TaSbSe5 (I4mm) | PBEsol | density of states within about 0.2 eV of the Fermi level 0.464 states/eV per atom
CoPd (R-3m) | WC | density of states within about 0.2 eV of the Fermi level 1.174 states/eV per atom | mean Fermi velocity 3.356 10⁵ m/s | spin polarisation near the Fermi level -76.01 % | largest spin moment on one atom 1.913 μB [experimental value: CoPd (phase not stated): ordered moment = 2 μB (for Co, neutron diffraction)]
AlWMoNi (F-43m) | PBE | density of states within about 0.2 eV of the Fermi level 0.851 states/eV per atom | mean Fermi velocity 3.028 10⁵ m/s
Ca2MgZn3O6 (R3), -1% isotropic strain within the (0001) plane | rigid-ion Morse (force field) | energy relative to the unstrained cell 0.932 meV/atom | mean in-plane stress, positive in tension -1.114 GPa